Simulation summary

When a-InGaZnO$_4$ (cooled at 270 K/ps) with interstitial O (at a site where it rests at charge 0 as a peroxide ion, with O bonded to Ga at 2.05 Å, and O bonded to Zn at 1.98 Å, In at 2.28 Å, In at 2.29 Å) is calculated with r2SCAN meta-GGA (remark: a learned potential made the glass; not checked against measurements, and a related check on crystals missed; the RPA puts such levels lower in energy; one site in one model; includes a lasting rearrangement of the glass), the transition level below conduction band (0/-2) is 0.98 eV.